{"compound": "D022 TaAl3", "system": "+2% uniaxial deformation along [001]", "method": "GGA-PBE", "unit-cell parameter a [Å]": 3.850, "unit-cell edge length c [Å]": 8.745, "density [g/cc]": 6.710, "mean nearest-neighbour distance [Å]": 2.722, "shortest Al–neighbor distance in the first coordination shell [Å]": 2.722, "largest Al–ligand distance in the first coordination shell [Å]": 2.913, "experiment": "unstrained TaAl3 (D0_22, I4/mmm): a = 3.851, c = 8.558 Å; unstrained TaAl3 (I4/mmm): density 7.02 g/cm³ (298 K)"}